Simulation summary

Within BEEF-vdW on rescaled rev-vdW-DF2 geometries, Ir on one Si site 0.3 Å below the Si-terminated C49-TiSi2(021) surface (axes a < c < b) (remark: the same calculation in rev-vdW-DF2 missed its lab check on pure metals; the real surface would probably be partly covered by its own adatoms) is found to have an E_f(Ir_Si) with respect to solid Ir and Si of 0.07 eV and an E_seg (vs. equivalent site 5.1 Å deep, negative when this site is preferred) of -0.12 eV.
tin replacing one host atom in the outermost plane of the ruthenium (10-11) surface was studied in r2SCAN+rVV10 on rescaled rev-vdW-DF2 geometries (remark: the same calculation in rev-vdW-DF2 missed its lab check on pure metals), where its substitution energy referenced to solid α-Sn and solid Ru equals -2.04 eV and its E_seg (vs. equivalent site 4.4 Å deep, negative when this site is preferred) equals -2.72 eV.